- HfTi3Mn3Ir (No. 47): SevenNet-0 (machine-learned potential) volume 14.3 Å³ per atom
- TaMo3ReS10 (No. 8), freestanding sheet, 2 ML: vdW-DF-cx (remark: doubtful) ionization energy 5.06 eV
- MgHf3N4 (No. 221), neutral Mg vacancy defect, supercell of 32 atoms: DFT-r2SCAN (remark: doubtful) density of states within about 0.4 eV of the Fermi level 0.123 states/eV per atom
- SrAu3Sn3 (No. 59), neutral Au vacancy defect (6-fold site), 28-site supercell, all Δμ = 0 relative to the elemental phases: r2SCAN+SOC (remark: doubtful: it includes the strain energy of another functional's geometry) formation energy 0.67 eV
- Ca2In2S5 (No. 164), freestanding sheet, 1-layer: HSE06+BSE binding energy of the lowest direct exciton 0.458 eV, energy of the lowest bright exciton 1.465 eV
- TiNb2C (P63/mmc), (10-10) surface, 8.0 Å film: r2SCAN+SOC work function 3.40 eV
- CdIn2Se4 (I-42m), neutral Cd vacancy, 28-atom cell, from the pure elements: DFT-HSE06 (remark: doubtful: it includes the strain energy of another functional's geometry) formation energy 3.02 eV
- Y2PtSi (No. 38), (010) surface, 4.0 Å slab: PET-OMAD-S (machine-learned potential) surface energy 1.26 J/m²